DFT results

crystal	space group	system	theory	remark	ΔE_sub [eV]
zircon-type LuVO4	I41/amd	Te substituting for V, 1 in 8	HSE06	-	7.83
chalcopyrite ZnGeAs2	No. 122	Cr_Ge, 1 in 8	r²SCAN+rVV10	-	0.85
AlNiCoTi	No. 216	Pt_Co, 1 in 8	r²SCAN	doubtful: the cells may be in different spin or electronic states, so their differences needn't come from the stated change	-2.92
BaMnGa2Ge	P2/m	Cd substituting for Ga, 1 in 12	LDA	doubtful: it includes the strain energy of another functional's geometry	0.60
SnZnMg	No. 36	Cd_Zn, 1 in 8	PBEsol	-	0.16
AlCu11	No. 189	Pd_Cu (site 4 of 4), 1 in 33	SevenNet-l3i5 (machine-learned potential)	-	-0.34
Al6Ga2Sr	No. 123	Ni_Al (site 2 of 3), 1 in 24	PBEsol	doubtful	-0.58
Si4CGe3	No. 156	B_C, 1 in 4	PBEsol	-	-1.24